DFT results

Q: What does r2SCAN meta-GGA give for Li2InO2F (Pmmn)?
A: The calculated density is 4.87 g/cm^3, the ΔE vs. competing phases is 32 meV/atom and the energy of cohesion is 4.34 eV atom⁻¹.

Q: What does r2SCAN+U give for orthorhombic radium titanium technetium oxide (Ra2TiTcO6) (Amm2)?
A: The volume per atom is 13.6 Å3/atom.

Q: What does r2SCAN meta-GGA give for orthorhombic Li2SiS3 (Cmc2_1)?
A: The ε_elec from r2SCAN is 4.09.

Q: What does r2SCAN+rVV10 give for K4Na2S3 (Ama2)?
A: The volume per atom is 26.3 Å3/atom.

Task: estimate the r2SCAN+U result for monoclinic lithium copper iron oxide (Li2CuFeO4) (P2_1/m).
Answer: calculated density 4.64 g/cm^3 and ΔE vs. competing phases 40 meV/atom

Task: estimate the r2SCAN meta-GGA result for cubic barium rhenium oxide (BaReO3) (Pm-3m).
Answer: volume per atom 13.2 Å3/atom

Q: What does r2SCAN+U give for monoclinic nickel manganese oxide (Ni6MnO8) (Cm)?
A: The calculated band gap is 0.76 eV.

Q: What does r2SCAN meta-GGA give for monoclinic cesium thallium strontium bromide (Cs2TlSrBr5) (C2)?
A: The calculated density is 4.20 g/cm^3, the ΔE vs. competing phases is 28 meV/atom and the energy of cohesion is 3.24 eV atom⁻¹.

Task: estimate the rev-vdW-DF2 result for orthorhombic hafnium iridium antimonide (HfIrSb) (Pnma).
Answer: net spin moment 0.00 μ_B/atom

Task: estimate the r2SCAN+rVV10 result for PbMnI4 (R-3m).
Answer: highest magnetic moment on any atom 4.60 Bohr magnetons, J_s 0.26 T and energetic preference for ferromagnetism over the lowest-lying alternative ordering 0.0 meV per magnetic atom

Q: What does r2SCAN+rVV10 give for orthorhombic LaTeI (Pnma) (without spin polarization)?
A: The calculated density is 6.20 g/cm^3 and the energy of cohesion is 4.49 eV atom⁻¹.

Q: What does r2SCAN meta-GGA give for orthorhombic barium beryllium arsenide (Ba2BeAs2) (Pnnm)?
A: The volume per atom is 33.1 Å3/atom.

Task: estimate the r2SCAN+rVV10 result for trigonal calcium arsenide (Ca3As2) (P-3m1).
Answer: calculated density 3.21 g/cm^3, ΔE vs. competing phases 22 meV/atom and energy of cohesion 3.91 eV atom⁻¹
In experiments on Ca3As2 (phase not stated), the density is 3.03 g/cm³.

Q: What does r2SCAN meta-GGA give for monoclinic Fe2Ge2Se7 (C2)?
A: The calculated density is 4.65 g/cm^3 and the energy of cohesion is 3.44 eV atom⁻¹.

Q: What does r2SCAN meta-GGA give for ZrTeO4F2 (P1)?
A: The modulus of rigidity is 51 GPa and the Young's modulus (Y) is 104 GPa.

Q: What does r2SCAN meta-GGA give for monoclinic Na4MgSi2Se6 (C2)?
A: The formation energy is -1.13 eV atom⁻¹.

Q: What does r2SCAN meta-GGA give for rhombohedral lead manganese hafnium oxide (Pb2MnHfO6) (R3)?
A: The calculated smallest valence-to-conduction band separation at the same k-point is 1.94 eV.

Task: estimate the r2SCAN meta-GGA result for tetragonal calcium manganese antimonide (CaMn2Sb2) (I4_1md).
Answer: formation energy -0.60 eV atom⁻¹

Q: What does r2SCAN meta-GGA give for tetragonal LaPt2Al intermetallic (I4_1/amd)?
A: The calculated density is 11.20 g/cm^3, the ΔE vs. competing phases is -20 meV/atom, the energy of cohesion is 5.95 eV atom⁻¹ and the DOS at the Fermi level is 0.45 per eV per atom.

Q: What does r2SCAN+U give for cubic iron scandium fluoride (FeScF8) (Fm-3m)?
A: The highest magnetic moment on any atom is 4.13 Bohr magnetons, the J_s is 0.66 T and the energetic preference for ferromagnetism over the lowest-lying alternative ordering is 3 meV per magnetic atom.

Q: What does r2SCAN meta-GGA give for Ce2Ni7-type La2Ni7?
A: The formation energy is -0.26 eV atom⁻¹.
As measured, La2Ni7 (P63/mmc) has a formation enthalpy of -216 kJ/mol.

Task: estimate the r2SCAN+rVV10 result for Cs2AgAsBr6 (P4mm).
Answer: formation energy -1.15 eV atom⁻¹

Q: What does r2SCAN meta-GGA give for tetragonal MnCoSn4 intermetallic (I422)?
A: The calculated band gap is 0.00 eV.

Q: What does GGA-PBE give for tetragonal neodymium rhodium aluminum silicide (NdRhAl4Si2) (P4/mmm)?
A: The formation energy is -0.58 eV atom⁻¹.